Computed values

crystal; system; functional; remark; reactive adsorption energy relative to the gas-phase molecule (negative = exothermic) [eV]
NiCp2 adsorbed on α-cristobalite SiO2(101) with 2.4 OSiMe3 and 2.4 OH per nm²; coverage 0.61 per nm², reacted: NiC11H13 (with CH3 from the surface, on Si), 2 Ni-C bonds opened; rev-vdW-DF2//r2SCAN+rVV10; "not checked against measurements; one of several forms of this termination; other products may be lower"; -0.83
F2/Si(100)-(2×1) with NH2 and H on opposite ends of each dimer and every NH2 on the same side of the row; coverage 0.85 per nm², reacted: split into 2 × F (on Si), 1 F-F bond opened; rev-vdW-DF2//r2SCAN+rVV10; not checked against measurements; -7.84
AlCl3 adsorbed on bare monoclinic HfO2(001); coverage 0.95 per nm², reacted: split into AlCl2 (on Hf and O) and Cl (on Hf), 1 Al-Cl bond opened; r2SCAN+rVV10; "not checked against measurements; counts from the monomer, though the vapour can be largely dimers; the surface is metastable, as it has a lower form; other products may be lower"; -5.08